InGeS$_{3}$ (P$\bar{3}$1m, no. 162) was studied in HSE06 hybrid DFT, where its calculated layer band gap equals 2.67 eV.

intermetallic CoRu$_{7}$(10$\bar{1}$1) (P$\bar{6}$m2, no. 187) (top layer 2 Ru, then 2 Ru and 2 Ru) was studied in r2SCAN meta-GGA, where its work function equals 4.7 eV.